Computed values

Formula, Case, Theory, Remark, Result
Si(110) at 1 ML H coverage (one H on every top-layer Si), "reaction Ru(dmbd)(CO)3 → Ru(dmbd)(CO)2* + CO (Ru(dmbd)(CO)3 = tricarbonyl(2,3-dimethylbutadiene)ruthenium), lateral cell area 1.25 nm², under 10 Pa of gas", transition-state theory on ωB97M-V//r²SCAN+rVV10, r2SCAN+rVV10 missed its lab check on sticking probabilities, "log10 of the net rate per site in s⁻¹, ignoring competing reactions (150 °C) -12.6; log10 of the net rate per site in s⁻¹, ignoring competing reactions (250 °C) -10.3; log10 of the net rate per site in s⁻¹, ignoring competing reactions (350 °C) -8.7; log10 of the net rate per site in s⁻¹, ignoring competing reactions (450 °C) -7.5"
a-HfO₂ with a surface OH coverage of 6.7 per nm², "reaction Hf(NMe2)4 → HfC8H24N4(H)* (in which the surface's O-H bond parts, with what it took from the surface in brackets; Hf(NMe2)4 = tetrakis(dimethylamido)hafnium) at a full inhibitor layer of p-toluidine (bound by toluidine + OH* → C7H8N* + H2O; 4.2 per nm²), less one molecule per cell,, 1.19 nm² of surface per supercell", HSE06-D3(BJ)//r²SCAN+rVV10, not checked against measurements; one patch of a glass that a learned potential made, transition-state energy (relative to the separated reactants) -0.16 eV; activation barrier (from the adsorbed state) 0.76 eV; reaction energy (from the separated reactants to the adsorbed products) -0.75 eV
bare tungsten(110), "reaction Hf(MeCp)2Me2 → C14H19Hf* + H* (by C-H scission; Hf(MeCp)2Me2 = dimethylbis(methylcyclopentadienyl)hafnium) at a full inhibitor layer of acetic acid (bound by AcOH → C2H3O2* + ½ H2; 7.4 per nm²), less one molecule per cell,, 1.48 nm² of surface per supercell", optB88-vdW//r²SCAN+rVV10, "not checked against measurements; a product has no bond to the surface, and might desorb", reaction energy (from the separated reactants to the adsorbed products) 0.65 eV
"disordered RuO2 layer on Ru(0001), with 3.8 OH per nm² (a model of ruthenium's native oxide)", "reaction hexyne → C6H10* (in which the surface's O-H bond parts; hexyne = 3-hexyne), 1.57 nm² cell", r²SCAN+rVV10, one patch of a glass that a learned potential made, length of the new C-O bond in the product (shorter of two) 1.33 Å; length of the new C-O bond in the product (longer of two) 1.37 Å
bare copper(111), "reaction HfCl4 → HfCl3* + Cl* at a full inhibitor layer of butanoic acid (bound by nPrCOOH → C4H7O2* + ½ H2; 6.1 per nm²), less one molecule per cell,, 1.48 nm² of surface per supercell", optB88-vdW//r²SCAN+rVV10, "not checked against measurements; the inhibitors move aside, over an unknown barrier", reaction energy (from the separated reactants to the adsorbed products) -1.37 eV
a-SiO₂ with a surface OH coverage of 4.1 per nm², "reaction O-H* + MoCl5 → O-MoCl4* + HCl at a full inhibitor layer of (dimethylamino)dimethyl(3,3,3-trifluoropropyl)silane (bound by SiMe2(C2H4CF3)(NMe2) + H* → SiC5H10F3* + C2H7N; 2.1 per nm²), 1.45 nm² of surface per supercell", r²SCAN+rVV10, an unconfirmed saddle; one patch of a glass that a learned potential made; the slab has a lower form, Bader charge of the reacting Mo atom at the transition state 2.22 e; Bader charge of the reacting Cl atom at the transition state -0.48 e
"NiSi(010) (bare, space group Pnma, shortest axis b)", "reaction Hf(NMe2)4 → Hf(NMe2)3* + NMe2* (with further changes of bonds; Hf(NMe2)4 = tetrakis(dimethylamido)hafnium), lateral cell area 1.13 nm², under 10 Pa of gas", transition-state theory on optB88-vdW//r²SCAN+rVV10, "r2SCAN+rVV10 missed its lab check on sticking probabilities; a lower path may exist; crowded by its periodic images; other bonds change too; the product can fall back, so it assumes a further step that takes 1 s; the slab has a lower form", "log10 of the net rate per site in s⁻¹, ignoring competing reactions (150 °C) 0.2; log10 of the net rate per site in s⁻¹, ignoring competing reactions (250 °C) 2.2; log10 of the net rate per site in s⁻¹, ignoring competing reactions (350 °C) 1.9; log10 of the net rate per site in s⁻¹, ignoring competing reactions (450 °C) 1.5"
bare ruthenium(0001), "tetrakis(dimethylamido)hafnium adsorbed on a full inhibitor layer of pentanenitrile (bound by BuCN → C5H8N* + ½ H2; 2.5 per nm²), less one molecule per cell,, lateral cell area 1.57 nm², under 10 Pa of gas", transition-state theory on optB88-vdW//r²SCAN+rVV10, not checked against measurements; with estimated vibrations, "log10 of the equilibrium fractional coverage by the intact molecule, ignoring reactions (250 °C) -0.5"
a-Al₂O₃ with a surface OH coverage of 7.2 per nm², "reaction [C6H5N]H* + ZnEt2 → [C6H5N]ZnEt* + C2H6 (ZnEt2 = diethylzinc) at a full inhibitor layer of aniline (bound by aniline + OH* → C6H6N* + H2O; 4.5 per nm²), less one molecule per cell,, 1.11 nm² of surface per supercell", r²SCAN+rVV10, not checked against measurements; an unconfirmed saddle; crowded by its periodic images; one patch of a glass that a learned potential made; the slab has a lower form, activation barrier (from the adsorbed state) 1.41 eV
bare molybdenum(110), "reaction Si(OH)(OtBu)3 → Si(OH)(OtBu)2* + OtBu* (Si(OH)(OtBu)3 = tris(tert-butoxy)(hydroxy)silane) at a full inhibitor layer of (dimethylamino)trimethylsilane (bound by SiMe3(NMe2) → SiC5H14N* + ½ H2; 2.0 per nm²), lateral cell area 1.54 nm², under 10 Pa of gas", transition-state theory on optB88-vdW//r²SCAN+rVV10, "not checked against measurements; a higher saddle may lie on the way; from a constrained structure, not a true saddle; the inhibitors move aside, over an unknown barrier; with estimated vibrations", log10 of the rate constant of the reaction from the adsorbed state in s⁻¹ (250 °C) -21.9
"O-covered TiN(111) (1 ML O in the sites the next N layer would occupy), 1/3 of the O carrying H", "reaction O-H* + Hf(OiPr)4 → O-Hf(OiPr)3* + iPrOH (Hf(OiPr)4 = tetraisopropoxohafnium), lateral cell area 1.62 nm², under 10 Pa of gas", transition-state theory on rev-vdW-DF2//r²SCAN+rVV10, this method missed its lab check on sticking probabilities; a lower path may exist, Arrhenius activation energy of the reaction from the adsorbed state (250 °C) 0.10 eV; log10 of the rate constant of the reaction from the adsorbed state in s⁻¹ (250 °C) 11.5; log10 of the reaction probability per collision (250 °C) 0.0
hydroxylated wurtzite ZnO(0001) (5.6 bridging OH/nm²), "reaction O-H* + Ru(EtCp)2 → O-Ru(EtCp)* + EtCpH (Ru(EtCp)2 = bis(ethylcyclopentadienyl)ruthenium) at a full inhibitor layer of (dimethylamino)trimethylsilane (bound by SiMe3(NMe2) + H* → SiC3H9* + C2H7N; 2.8 per nm²), lateral cell area 1.44 nm², under 10 Pa of gas", transition-state theory on rev-vdW-DF2//r²SCAN+rVV10, "not checked against measurements; from a constrained structure, not a true saddle; the polar slab has an unscreened field; with estimated vibrations", Arrhenius activation energy of the reaction from the adsorbed state (250 °C) 4.90 eV; log10 of the rate constant of the reaction from the adsorbed state in s⁻¹ (250 °C) -34.3; log10 of the reaction probability per collision (250 °C) -49.2